Simulation summary

Task: estimate the transition-state theory with Eckart tunneling on ωB97M-V//ωB97X-D3(BJ) result for gas-phase abstraction from SiHF3 by atomic hydrogen to form SiF3 and H2.
Answer: high-pressure-limit log₁₀(reaction efficiency per collision) at 100 °C -5.8, high-pressure-limit log₁₀(reaction efficiency per collision) at 200 °C -5.0, high-pressure-limit log₁₀(reaction efficiency per collision) at 300 °C -4.5 and high-pressure-limit log₁₀(reaction efficiency per collision) at 400 °C -4.1

Q: What does r2SCAN+rVV10 on r2SCAN geometries give for cleavage along the (01-12) plane of Bi (No. 166) (A7 structure, cut between atomic planes 3.07 Å apart) (remark: not checked against measurements; may depend on the slab's thickness)?
A: The relaxed work of separation W_sep in the 1×1 surface cell (both surfaces combined) is 0.801 J/m^2.

Task: estimate the LAK + Boltzmann transport with a constant relaxation time result for LaNiSb (No. 194) (r2SCAN structure) (remark: the same calculation in r2SCAN missed its lab check on Hall coefficients for a constant mean free path; the mean Hall coefficient's sign depends on the scattering that is assumed; so anisotropic that a polycrystal's value can lie far from the mean).
Answer: ordinary low-field Hall coefficient RH for B ∥ a at 295 K (negative for electrons) 12.1 ×10⁻¹⁰ m³/C, ordinary part of the weak-field Hall coefficient at 295 K for H//c (RH < 0 if electron-like) 18.0 ×10⁻¹⁰ m³/C and directional mean of the ordinary Hall coefficient for ωcτ ≪ 1 at 295 K (RH < 0 for electrons) 14.1 ×10⁻¹⁰ m³/C

Q: What does HSE06 on r2SCAN geometries give for an H atom (neighbours In at 1.79 Å (which has 5 O); nearest O at 2.63 and 2.66 Å) at an O vacancy holding one H (charge -1; as H on metal; the missing O was bonded to 1 In, 1 Ga and 1 Zn; nearest metals In at 1.8 Å, Zn at 1.9 Å, Ga at 2.1 Å, In at 2.7 Å and In at 3.5 Å) in a-InGaZnO4 (remark: such values missed their lab check, which had only other elements; a learned potential made the glass; it may ionize in a larger cell; metals trap two of the electrons, and in HSE06 such forms are almost never as stable as charge +1)?
A: The quadrupolar coupling C_Q(²H) is 0.060 MHz and the quadrupole asymmetry parameter η is 0.08.

Task: estimate the r2SCAN+rVV10 result for a free-standing (001) slab of monoclinic (P21/c) ZrO2 with 6 cation layers (with 2 × (O replaced by 2 F) on each face per 27 Å² cell) (remark: not checked against measurements).
Answer: avg. bond length of surface F (bound to 1 cation) 1.89 Å, average Bader charge q(F) at surface sites with 1 nearest-neighbour cation -0.65 e, avg. bond length of surface F (CN = 2) 2.10 Å, average Bader charge of 2-fold coordinated surface F -0.75 e, avg. bond length of surface O (CN = 3) 2.11 Å and average Bader charge of 3-fold coordinated surface O -1.31 e

Q: What does binary-encounter-Bethe (BEB) theory on Hartree-Fock orbitals with an ωB97M-V threshold give for gaseous Ti(NEtMe)2 (name: bis(ethylmethylamido)titanium) (remark: not checked against measurements; Hartree-Fock's electronic state may differ from DFT's)?
A: The total electron-impact ionization cross section at 8 eV is 0.429 Å², the total electron-impact ionization cross section at 10 eV is 1.12 Å², the total electron-impact ionization cross section at 12 eV is 2.07 Å², the total electron-impact ionization cross section at 15 eV is 4.24 Å², the total electron-impact ionization cross section at 20 eV is 9.41 Å² and the total electron-impact ionization cross section at 30 eV is 17.1 Å².

Task: estimate the RPBE result for an As dangling bond (backed by two Ga) near the interface of Al2O3 on As-terminated GaAs(001) (0.7 Å into the GaAs from interface 1, the upper As-terminated (001) face of GaAs against Al2O3, total charge 0, reaction: among the atoms of As• + H2O, a step that breaks O-H and forms As-H and Al-O) (remark: one path at one site in one model; the reactants have a lower arrangement; not checked against measurements).
Answer: initial-state energy relative to the isolated neutral dangling bond and gas-phase H2O 0.16 eV

Q: What does r2SCAN+rVV10 give for wz-AlN with a cation-site Lu concentration of 16.7% ((0001) film at -2% biaxial strain, one quasi-random Al40Lu8N48 cell)?
A: The unit-cell volume per cation site is 21.94 Å³, the c-to-a ratio is 1.632, the internal parameter u averaged over the cell is 0.3791 and the average in-plane normal stress, (σ1 + σ2)/2, tension positive is -8.0 GPa.